| formula | space group | system | method | result |
|---|---|---|---|---|
| AgO2Pd | Pmmm | biaxially strained by -2% in the (001) plane | BEEF-vdW | density of electronic states g(E) within roughly 0.2 eV on either side of the Fermi level 0.528 states/eV per atom; Fermi velocity averaged over the Fermi surface 2.897 10⁵ m/s; strain energy Es 5.076 meV/atom; mean in-plane stress (negative in compression) -2.615 GPa |
| AgPdRhTi | Pmmm | - | optPBE-vdW | density of electronic states g(E) within roughly 0.2 eV on either side of the Fermi level 0.404 states/eV per atom; Fermi velocity averaged over the Fermi surface 2.689 10⁵ m/s |
| MnAlPb | I4mm | - | WC | density of electronic states g(E) within roughly 0.2 eV on either side of the Fermi level 0.683 states/eV per atom; Fermi velocity averaged over the Fermi surface 4.299 10⁵ m/s; spin polarisation in the vicinity of the Fermi level -38.66 %; max. atomic spin moment ms 2.947 μB |
| NTi6 | P-31m | - | MS2 | density of electronic states g(E) within roughly 0.2 eV on either side of the Fermi level 0.731 states/eV per atom |